DFT results

formula  symmetry  case  theory  result
SeTe5Ti3  R3  -  rMS-RPBEl  density of states within about 0.2 eV of the Fermi level 0.450 states/eV per atom
montroydite (mercury(II) oxide)  -  +2% biaxial strain in the (001) plane, other dimensions held  r²SCAN+D3(BJ)  lowest optical phonon at the zone centre (negative if imaginary) 37.06 cm⁻¹